Calculated properties

[ωB97X-D3(BJ)] oxidative addition reaction Co(CO)3 + HBr → CoHBr(CO)3 in the gas phase: atomic charge of Co in the first reactant from Hirshfeld population analysis = 0.06 e, d(Br–H) of the reacting bond in the second reactant = 1.42 Å, MBO(Br–H) for the reacting bond in the second reactant = 0.99, q_Hirshfeld(Br) in reactant 2 = -0.10 e
[B3LYP-D4/C-PCM] the second transition state in the aqueous cleavage of the Si-O bond of Si(OH)3-OB(OH)2 (a cluster model of borosilicate glass) by H2PO4⁻, 3 further explicit waters, etchant at 1 mol/L, associative path; at this point: Si-O breaks and H transfer: Si–O distance to the leaving group = 1.884 Å, magnitude of the unstable-mode frequency = 697 1/cm
[DFT-r2SCAN] polar orthorhombic (Pca21) Hf0.5Zr0.5O2 with Ce on 12.5% of the cation sites, (111) thin film, in-plane biaxial strain 0%, one Hf14Zr14Ce4O64 quasirandom supercell, homogeneous ferroelectric switching along the Pbcm path in which O²⁻ penetrates the cation planes (remark: the same calculation in r2SCAN+rVV10 missed its lab check; real films switch at far lower fields): forward intrinsic coercive field (maximum-slope estimate from the switching path) = 15.2 MV/cm, intrinsic coercive field from max. dE/dP along the path, backward switching = 15.3 MV/cm
[optB88-vdW//rev-vdW-DF2] the reaction Mo(NH3)Br* → MoBr* + NH3* on Mo/N-terminated β-Mo2N(001) (remark: this method puts whole depositions too far uphill; the program warned about an electronic state): reaction energy with each species adsorbed separately = -0.05 eV